Computed values

Calculations on an In atom (bonded to 6 O; to 5 O without the defect; 3.15 Å from the defect) at interstitial H (charge +1; as a hydroxyl; nearest metals Zn at 2.3 Å, Zn at 2.3 Å, Zn at 2.6 Å, Zn at 2.6 Å and In at 2.8 Å) in amorphous InGaZnO4 with HSE06 on r2SCAN geometries (remark: such values missed their lab check, which had only other elements; a learned potential made the glass) yield a ¹¹⁵In quadrupolar coupling constant C_Q of -255 MHz.